Calculated properties

Compound & Space group & Case & experiment & Functional & Remark & Result \\
\hline
substitutional hydrogen on an oxygen site, H_O, in amorphous indium gallium zinc oxide (In:Ga:Zn = 1:2:1) & - & average over sites & - & DD-PBE0 & a learned potential made the glass; not checked against measurements; some of its traps are shallow in r2SCAN, and may ionise in a larger cell & (-1/+1) thermodynamic transition level below the conduction band edge -0.13 eV; EC − ε(+1/-1) after any downhill hop in each charge state -0.23 eV \\
gaseous TiF(NH2) & - & name: amidofluorotitanium & - & CCSD(T)//ωB97X-D3(BJ) & not checked against measurements & first vertical ionization energy 7.20 eV; first adiabatic ionization energy 7.04 eV \\
B2 YRh & Pm-3m & - & a = 3.409 Å & RPBE & - & a 3.464 Å \\
thermal ALD of PtSi on Si-terminated PtSi(011) (axes b < a < c) from Pt(MeCp)(CH3)3, then Si2Cl6, then H2 & - & doses: 10 Pa for 2 s then 100 Pa for 10 s then 100 Pa for 10 s, with 5 s purges & - & a mean-field microkinetic model on optB88-vdW//rev-vdW-DF2 (worse than guessing on published processes) & this model missed its lab check; growth from the precursor alone may be false; the model has no sink for the precursor's carbon, so any that stays limits growth; saturation is unsure, as dense layers rebuild the surface; unlimited, CVD-like growth from an endless supply of gas, off the film's composition, with solid C favoured; not yet steady & net Pt deposition per ALD cycle at 400 °C 0.42 atoms/nm²; net Si deposition per ALD cycle at 400 °C 0.045 atoms/nm² \\
gas-phase dissociative ionization e⁻ + MgH(NHMe) → MgH + NHMe⁺ (rearranged) + 2 e⁻ & - & - & - & r2SCAN-D4//ωB97X-D3(BJ) & not checked against measurements & thermodynamic energy threshold E_thr at 0 K 9.11 eV \\
amorphous InGaZnO4 with a low mass density of 4.75 g cm⁻³ & - & Ga atom (bonded to 4 O; 3.33 Å from the defect) at an O vacancy (charge +2; the missing O was bonded to 1 In and 2 Ga; nearest metals Ga at 1.9 Å, Ga at 2.0 Å, In at 2.4 Å, Ga at 3.3 Å and Ga at 3.5 Å) & - & r2SCAN & not checked against measurements; a learned potential made the glass; without the cell's charged background, about 0.2 eV higher per unit of positive charge; with the core hole its sign may differ & ΔEB(Ga 1s, initial state) with respect to the pristine-film Ga average 0.10 eV; Ga 1s binding energy shift without final-state effects, relative to the same atom in the absence of the defect 0.36 eV \\
gas-phase dissociative electron attachment e⁻ + Si(OMe) → Si⁻ + OCH3 & - & - & - & r2SCAN-D4//ωB97X-D3(BJ) & not checked against measurements & thermodynamic energy threshold E_thr at 0 K 2.84 eV \\
α-quartz SiO2 & P3221 & interstitial O next to interstitial O, charge +1, spin 1/2, about C2 symmetry, nucleus: O with 2 Si at 1.64 Å, 2.08 Å from the atom with the most spin, mean of 2 alike & - & DD-PBE0 on HSE06 geometries & - & ¹⁷O A_iso 3.42 MHz; ¹⁷O axial hyperfine parameter b with A∥ = a + 2b 3.36 MHz; net unpaired spin inside the atomic Voronoi polyhedron -0.020 electrons \\
CdTe & F-43m & antiphase boundary on (110), after sliding sideways from the ideal structure, with 2×10²⁰ free electrons per cm³ & - & r2SCAN & not checked against measurements & planar fault energy 947 mJ/m² \\
the aqueous cleavage of the Si-O bond of Si(OH)2-O in the ring Si(OH)2O(SiH2O) (a cluster model of strained SiO2) by F⁻ & - & 3 further explicit waters, etchant at 1 mol/L, associative path & - & PBE0-D3(BJ)/SMD//B3LYP-D4 & this method missed its lab check; the change with temperature is unreliable & log10 of the per-bond transition state theory rate in s⁻¹ at 80 °C in 1 M etchant 7.4 \\
Si-O bond breaking by HF2⁻(aq) in SiO2 modeled as a SiF3-OSiH3 cluster & - & associative pathway, 3 additional explicit waters, etchant concentration 1 mol/L & - & ωB97M-V/SMD//B3LYP-D4 & this method missed its lab check & free energy of the product complex with respect to the isolated reactants at 25 °C -48.7 kJ mol⁻¹ \\
overall reaction RuCl2(CO)3(g) + 8 Al(CH3)3(g) = RuAl6(s) + 2 AlCl(g) + 3 CO(g) + 24 CH3(g) & - & - & - & CCSD(T) with measured sublimation enthalpies and rev-vdW-DF2's formation energy of the solid & - & 298 K reaction enthalpy 40.15 eV \\
clean (0001) facet of Ru & - & reaction [C5H7O2]* + MoCl5 → Cl* + [C5H7O2]MoCl4* at a full inhibitor layer of acetylacetone (enol) (bound by Hacac → C5H7O2* + ½ H2; 2.5 per nm²), lateral cell area: 1.57 nm² & - & rev-vdW-DF2//r2SCAN+rVV10 & not checked against measurements; from a constrained structure, not a true saddle; the top may be a constrained point on the way into the layer & ETS − E(separated reactants) -0.97 eV \\
gaseous MoCl(OEt)⁺ & - & quartet, cation of: chloro(ethoxo)molybdenum & - & ωB97X-D3(BJ) & - & zero-point vibrational energy (ZPVE) 1.961 eV \\
amorphous In-Zn oxide (In:Zn = 1:1) & - & O atom (of a hydroxyl; neighbours Zn at 1.96 Å (which has 4 O), Zn at 2.03 Å (5 O), Zn at 2.07 Å (5 O); H at 1.017 Å; 1.02 Å from the defect) at interstitial H (charge +1; as a hydroxyl; nearest metals Zn at 2.2 Å, Zn at 2.4 Å, Zn at 2.5 Å, In at 2.6 Å and In at 2.7 Å), 1 eV broadening, energy scale calibrated to ZnO's measured peak & - & r2SCAN with half a core hole & not checked against measurements; a learned potential made the glass; includes a lasting rearrangement of the glass & O K-edge absorption intensity at the top of peak 1 of 3 (as a cross section) 0.66 Mb; oxygen K-edge photoabsorption cross section at peak 2 of 3 1.28 Mb; σ_peak (O K-edge XAS, peak 3 of 3) 1.31 Mb \\
bare TiSi2(001) (C54 phase) vs OH-terminated amorphous SiO2 (4.1 groups/nm²) & - & initial uptake of MoCl5 after the inhibitor butylphosphonic acid (100 Pa; a full layer wherever it stays), under 10 Pa of precursor & - & transition-state theory on rev-vdW-DF2//r2SCAN+rVV10 (no better than guessing on published processes) & this method missed its lab check on sticking probabilities; first steps on ideal surfaces, not a film's selectivity; one patch of a glass that a learned potential made; the limits are for a further step that takes 1 s or no time; the slab has a lower form; this approach missed its lab check on selectivity; uptake on SiO2 is rough & log₁₀ of uptake rate on TiSi2(001) over SiO2 (lower limit, 250 °C) 0.6; upper limit of log10 of the uptake rate on TiSi2(001) over that on SiO2 at 250 °C 5.7 \\
Ni solute atom at the [001] symmetric tilt Σ5 (210) grain boundary in face-centred cubic Rh & - & one solute per 0.81 nm² of boundary area & - & PBEsol & only its sign in r2SCAN was checked against measurements & change in ideal work of separation per segregant atom, Rice-Wang thermodynamic model, segregant at its most favourable site on either fracture surface (negative if embrittling) -0.18 eV \\
H_i in a-In-Ga-Zn-O (In:Ga:Zn = 1:3:6) & - & arithmetic mean over O sites with 3-fold coordination by Zn & - & r2SCAN & a learned potential made the glass; not checked against measurements & site energy relative to the O-site mean in charge state +1 -0.46 eV \\
LaZnGa & P63/mmc & r2SCAN structure & - & r2SCAN + spin-orbit coupling & - & average carrier speed at the Fermi level 5.04 ×10⁵ m/s \\
interstitial H in amorphous In-Ga oxide (In:Ga = 2:1) & - & 180-atom sample no. 2, Fermi level at the conduction band minimum, against ½H2 & - & HISS & a learned potential made the glass; not checked against measurements; includes a lasting rearrangement of the glass & most-stable-site formation energy (charge -1, OH plus two adjacent trapped electrons) 0.34 eV \\
wurtzite GaN & P63mc & Li on Ga's site, charge +1, spin 3/2, about Cs symmetry, nucleus: Ga with 4 N at 1.93 to 1.96 Å, 1.96 Å from the atom with the most spin, mean of 2 alike & - & HSE06 & a lower, rearranged state exists; the ground state is unsure & nuclear quadrupole coupling constant (NQCC) of gallium-69 15.2 MHz; asymmetry of the EFG tensor 0.10; net unpaired spin inside the atomic Voronoi polyhedron -0.006 electrons; spin-up minus spin-down s occupation in the atom's PAW sphere -0.006 electrons; p-orbital spin population in the atom's PAW sphere -0.010 electrons; d contribution to the site's PAW-sphere spin magnetisation 0.010 electrons \\
beta-Si3N4 & P63/m & B on Si's site next to interstitial H, net spin 0 μB at charge 0 and 1 μB at charge -1, in a metastable form at charge 0 & - & r2SCAN & a lower electronic state was found; one charge is never the lowest (negative U); one vibration describes it poorly; such barriers missed their lab check, and real ones can be far lower & hole capture barrier Eb (classical, CCD, initial charge state q = -1) 0.02 eV \\
a single Ru adatom on Pd(100) & - & - & - & PBEsol & - & adatom–Pd bond length (shortest) at the most stable site 2.47 Å; perpendicular height over the clean surface's highest atom, in the most favorable site 1.46 Å; net atomic charge from Bader analysis at the most stable site 0.33 e; abs(μ_spin) on the adatom (Hirshfeld, lowest site) 2.47 μ_B \\
otherwise H-covered 4H-SiC(000-1) & - & reaction SiHCl(g) → SiHCl* (addition to dangling bonds; the Si atom bridges the two sites) at two neighbouring top atoms (bare C and bare C), 0.98 nm² cell & - & r2SCAN+rVV10 & the saddle may be that of another motion & zero-point energy correction to the activation energy from the adsorbed state 0.00 eV; zero-point energy correction to the transition-state energy relative to the separated reactants 0.10 eV \\
a proton bound to O at the 180° domain wall on (010) in polar orthorhombic (Pca21) HfO2 & - & with the tetragonal pattern reversed and the polar layers in register, which is locally Pbca, charge +1, defect at (0.25, 0.75, 0.25) of the non-polar parent's cell, 3-fold O site, one defect per 53 Å² of wall, wall moving with oxygen staying in its cation tetrahedron & - & LDA on r2SCAN+rVV10 geometries & not checked against measurements & clean-wall barrier for an equal wall area 1.975 eV \\
Ru-site Ge in amorphous Ru50Ta50 & - & average over sites & - & RPBE on r2SCAN geometries & the same calculation in r2SCAN missed its lab check; a learned potential made the glass; only 1 site gave a value; sites were chosen for an easy hop of the host's atom & vacancy-hop activation energy relative to Ru self-diffusion (migration barrier difference minus binding energy) -0.37 eV \\
Al3Sc & Pm-3m & aluminum atoms randomly occupying scandium lattice sites, 5.8 defects per 100 lattice sites, i.e. 23% of the Sc sublattice, static lattice, directionally averaged & - & r2SCAN + Kubo-Greenwood on PBEsol geometries & not checked against measurements & residual electrical resistivity 41.3 micro-ohm cm; residual electrical resistivity normalized by defect concentration 7.2 μΩ cm per % of sites \\
Al-doped rutile TiO2 with 2 Al replacing Ti and 1 O vacancy per 16 formula units & - & lowest-energy ordering sampled, (101) thin film, biaxial misfit strain of +2%, P1 structure, undistorted rutile axes, clamped single domain at 0 K & - & LDA & the same calculation in r2SCAN+rVV10 missed its lab check; the rutile cell can't hold a distortion that may lower it; for one orientation of the dopants; the cell is polar, so this may be a frozen ferroelectric's response; undoped rutile TiO2 comes out much too soft & average static permittivity ⟨εs⟩ 135; static εr perpendicular to the film surface 176; static dielectric constant along a 92.2; static dielectric constant along b 99.3; static dielectric constant along c 213 \\
Sc2Ni2In & P4/mbm & relaxed using the r2SCAN functional & - & PBEsol & - & resistivity–mean free path product for transport along a, constant-λ approximation 22.1 ×10⁻¹⁶ Ω m²; ρ₀λ product along c (constant mean free path approximation) 11.2 ×10⁻¹⁶ Ω m²; ratio λ/⟨σ⟩ of mean free path to direction-averaged conductivity (constant λ) 16.7 ×10⁻¹⁶ Ω m² \\
Hf0.5Zr0.5O2 on Si(001) with an interfacial SiO2 layer & - & Si atom (bonded to 3 O at 1.62 to 1.67 Å and 1 Si at 2.51 Å; 1.4 Å from the defect's centre; 2.4 Å into the amorphous SiO2 from the Si/SiO2 interface at the channel's upper face) at an O vacancy (charge 0; 2.2 Å into the amorphous SiO2 from the Si/SiO2 interface at the channel's upper face) in a stack & - & PBEsol ΔSCF on HSE06 geometries & atoms' shifts narrowly missed their lab check; one small model of the interface; the frozen core made Si's shifts 12% too large in test molecules; includes this model's interface dipole & silicon 2p core-electron binding energy relative to its average inside the Si with the defect absent 2.89 eV; initial-state part of ΔEB(Si 2p) w.r.t. the mean EB of interior sites in the Si with the defect absent 1.45 eV; final-state contribution to the Si 2p core-level shift relative to the mean line inside defect-free Si 1.44 eV \\
H_i in a-In-Ga-Zn-O (In:Ga:Zn = 2:1:3) & - & 162-atom supercell, sample 4 & - & HISS & a learned potential made the glass; the activation energy is too high, to judge by measurements; the highest saddle's energy is only estimated & long-range Em from the lowest-energy site in the +1 charge state 1.43 eV \\
monoclinic HfO2 & P21/c & substitutional barium impurity at the hafnium site, total magnetization (μB): 0 for q = 0, 1 for q = -1 & - & r2SCAN & one charge is never the lowest (negative U); from an extrapolated curve; such barriers missed their lab check, and real ones can be far lower & height of the crossing point above the initial-state minimum in the configuration coordinate diagram, electron capture at q = 0 0.00 eV; Marcus barrier for electron capture in charge state 0 0.10 eV \\